Crystal	Symmetry	System	Theory	Remark	Result
TaNb3AsP3	Cm	neutral P-on-Nb antisite (site 1 of 3), 24-atom cell, from the pure elements	r²SCAN	-	ΔEf 4.36 eV
hexagonal Li3P	#194	substitutional Zn on the Li site (9-fold site), under +2% of biaxial strain in the (0001) plane, 1 in 54	MACE-MPA-0 (machine-learned potential)	-	energy of substitution 0.37 eV
CsCl-type PbLi (1 1 0)	-	14.9 Å film	PBE+D3	-	electron work function 3.56 eV
NbW	Pm	-	PBE	-	density of states within about 0.4 eV of the Fermi energy 0.674 states/eV per atom
orthorhombic ZnMg3O4	#65	neutral vacancy on the Mg sublattice (site 1 of 2), 32-atom cell	r²SCAN+D3(BJ)	-	cell spin magnetic moment 2 μ_B; largest on-site spin moment 0.230 μ_B
monoclinic MoWSi4 (1 1 0)	#12	11.8 Å film	PET-MAD-S 1.6 (machine-learned potential)	-	surface energy per unit area 2.34 J/m^2
rhombohedral AlInPAs (11-20)	#160	8.1 Å film	PBE	-	CBM depth below vacuum 4.00 eV
trigonal InCuAgPd (11-20)	#156	7.6 Å film	PW91	-	electron work function 4.15 eV
Ta2C	-	(10-10) film, about 8 Å thick	PBEsol	-	density of states within about 0.2 eV of the Fermi energy 0.836 states/eV per atom
NaCuSe	Cmme	neutral Se interstitial, under +0.8% of biaxial strain in the (110) plane, 24-atom cell, from the pure elements	LDA	doubtful: it includes the strain energy of another functional's geometry	ΔEf 0.34 eV
trigonal Al6AsP2Sb3	#157	-	PET-MAD-S 1.6 (machine-learned potential)	-	volume 25.3 Å³ per atom
tetragonal ZnCdS2	#115	substitutional Au on the Cd site, 1 in 8	PBEsol	-	calculated maximum bandgap in the neighbourhood of the Fermi energy 0.983 eV; calculated HOMO-LUMO energy gap ΔEHL 0.000 eV
trigonal SnTl2F6	#164	-	PBE+SOC	-	calculated Eg 4.25 eV
trigonal Fe3V2Ti	#164	-	PBEsol	-	directionally averaged resistivity–mean free path product 8.284 10⁻¹⁶ Ω m²; ρλ perpendicular to the c-axis 8.597 10⁻¹⁶ Ω m²; ρ × λ parallel to the c axis 7.723 10⁻¹⁶ Ω m²; TiFe–VFe mixing energy (Pm-3m endmembers as reference) 12.69 meV atom⁻¹
HfZr7N8	C2/m	-	PBE	doubtful: it includes the strain energy of another functional's geometry	formation energy -1.74 eV per atom
rhombohedral ZnSiSe3 (11-20)	#161	9.7 Å film	LDA	doubtful: the cells may differ in a second way, such as a distortion that only some of them made, so their differences needn't come from the stated change	calculated minimum direct band gap 1.602 eV